First-principles data

Compound	Case	Functional	Remark	Result
β-Si3N4(0001) surface with 6.0 NH2/nm² and 6.0 NH/nm²	reaction N-H* + SiHMe(OEt)2 → N-SiHMe(OEt)* + EtOH (first ligand exchange), 1.50 nm² supercell	r2SCAN+rVV10	this method missed its lab check on barriers; a higher saddle may lie on the way	reaction barrier with respect to the adsorbed initial state 1.30 eV; barrier height measured from the separated reactants 0.58 eV; reverse activation energy relative to the adsorbed products 0.73 eV; largest energy rise from any state to any later state along the reaction coordinate, including product desorption 1.30 eV
amorphous SiO2 with 1.4 free OH per nm²	etch step (*O)3Si(OH) + HF(g) → (*O)3SiF + H2O(g) (HF replacing OH), at the Si that starts bonded to O at 1.62, O at 1.64, O at 1.64 and O at 1.66 Å, whose 1.62 Å bond breaks, 1.45 nm² cell	RPBE//r2SCAN+rVV10	r2SCAN+rVV10 missed its lab check on barriers; one patch of a glass that a learned potential made; one site of one small amorphous model; other bonds change too; the surface is metastable, as it has a lower form	activation energy Ea with respect to the adsorbed reactant state 1.30 eV